Computed values

Calculations on cubic HfO2 [Fm-3m] with DFT-PBE yield an energy relative to the P21/c structure of 82.21 meV/atom.